Calculated properties

r2SCAN+rVV10 run on tetragonal ordered Mg0.25Zn0.75Se(110) [I-42m] finished: surface formation energy = 0.57 J m⁻²
r²SCAN run on triclinic BaHf7RuO16(11-1) [P1] (remark: may be polar) finished: surface formation energy = 0.98 J m⁻²
GGA-PBEsol run on hexagonal InTaS2(0001) [P-6m2] finished: surface formation energy = 0.33 J m⁻²
r²SCAN run on monoclinic ordered Mg0.25Cd0.25Zn0.5O(100) [Pm] finished: surface formation energy = 1.03 J m⁻²
r2SCAN+rVV10 run on monoclinic arsenic monoselenide(10-1) [P2_1/c] finished: surface formation energy = 0.20 J m⁻²
r2SCAN+rVV10 run on triclinic FeIn3Al8Sb12(1-10) [P1] finished: surface formation energy = 0.75 J m⁻²
r2SCAN+rVV10 run on rhombohedral CsHoTe2(0001) [R-3m] finished: surface formation energy = 0.46 J m⁻²
r²SCAN run on orthorhombic La3Pt4Zn7(010) [Immm] finished: surface formation energy = 1.15 J m⁻²
r²SCAN run on monoclinic Pd5Te2(001) [C2/m] finished: surface formation energy = 0.75 J m⁻²
r²SCAN run on orthorhombic BaLaGaO4(101) [P2_12_12_1] finished: surface formation energy = 1.09 J m⁻²
r²SCAN run on cubic GdYAl4(110) [F-43m] finished: surface formation energy = 1.40 J m⁻²
r²SCAN run on monoclinic Ba2VO4(001) [P2_1/c] finished: surface formation energy = 0.59 J m⁻²
r²SCAN run on monoclinic BaRh3Sb2(11-3) [C2/m] finished: surface formation energy = 0.92 J m⁻²
r2SCAN+rVV10 run on MgZn2Se2S [Cmc21], (310) surface finished: surface formation energy = 0.56 J m⁻²
r2SCAN+rVV10 run on tetragonal Ta5Se2(001) [I4/mmm] finished: surface formation energy = 0.27 J m⁻²
r²SCAN run on monoclinic HoRuSi2(010) [P2_1/m] finished: surface formation energy = 1.62 J m⁻²
GGA-PBEsol run on tetragonal DyCu2Ge2(103) [I4/mmm] finished: surface formation energy = 1.13 J m⁻²
r²SCAN run on KPrMo2O8 [C2/c], (11-2) surface (remark: perhaps lowered by a distortion) finished: surface formation energy = 0.51 J m⁻²
r2SCAN+rVV10 run on BaEr2Se4 [Pnma], (001) surface finished: surface formation energy = 0.77 J m⁻²
r²SCAN run on orthorhombic Hf3Ni2Si3(130) [Cmcm], non-spin-polarized finished: surface formation energy = 2.10 J m⁻²
r²SCAN run on Ni3N [P6322], (11-21) surface, no spin finished: surface formation energy = 1.73 J m⁻²
r²SCAN run on monoclinic sodium strontium orthoborate(100) [P2_1/c] finished: surface formation energy = 0.72 J m⁻²
r²SCAN run on tetragonal Sc2Ir5SiB2(311) [P4/mbm], alternative slab cut finished: surface formation energy = 2.08 J m⁻²
r²SCAN run on rhombohedral Y4GeS3(01-18) [R-3m] finished: surface formation energy = 0.71 J m⁻²
r²SCAN run on monoclinic PbTi2O6(10-1) [C2/m] finished: surface formation energy = 0.84 J m⁻²
r²SCAN run on Ir3Al4 [R-3m], (11-20) surface finished: surface formation energy = 1.96 J m⁻²
r²SCAN run on orthorhombic Sc4NiGe8(113) [Pmm2], non-spin-polarized finished: surface formation energy = 1.05 J m⁻²
r²SCAN run on tetragonal TaMo2(116) [I4/mmm] finished: surface formation energy = 3.27 J m⁻²
r²SCAN run on body-centered tetragonal indium metal(101) finished: surface formation energy = 0.35 J m⁻²; vs observed: In (I4/mmm): mean surface energy = 0.6 J/m²
r²SCAN run on Rb2HgSnS4 [C2], (11-1) surface finished: surface formation energy = 0.32 J m⁻²
r2SCAN+rVV10 run on monoclinic BiSb15Br48(001) [Cm] finished: surface formation energy = 0.14 J m⁻²
r²SCAN run on orthorhombic TiTaN(100) [Cmmm] finished: surface formation energy = 2.42 J m⁻²